DFT results

Formula	Case	Method	Remark	Nuclear quadrupole coupling constant C_Q of ²H [MHz]	Electric field gradient asymmetry parameter
amorphous InGaZnO4 generated with a cooling rate of 3 K/ps	H atom (neighbours In at 1.83 Å (which has 3 O), In at 1.97 Å (5 O); nearest O at 2.67 and 2.69 Å) at an O vacancy holding one H (charge +1; as H on metal; the missing O was bonded to 2 In and 1 Zn; nearest metals Zn at 2.1 Å, In at 2.1 Å, In at 2.1 Å, Ga at 3.0 Å and Zn at 3.5 Å)	r²SCAN	such values missed their lab check, which had only other elements; a learned potential made the glass	0.060	0.24